Calculated properties

Al(CH$_3$CH(CH$_2$)CH$_3$)3Cl adsorbed on a (110)-oriented, aluminum-terminated Al$_3$Ti substrate was studied in rev-vdW-DF2, where its net adsorbate charge (Bader partitioning of the electron density) equals -0.97 e, its change in work function due to adsorption of one adsorbate per 1.87 nm² equals 0.22 eV and its upper end of the adsorbate's harmonic vibrational spectrum equals 3004 cm⁻¹.

Within PBEsol + defect scattering theory, Cl substituting for Zr in an off-center position in Zr$_2$Si (space group I4/mcm, no. 140) (remark: not checked against measurements) is found to have a Tr(Δρ$_0$)/(3c) (c → 0) of 62.8 μΩ cm per at.%.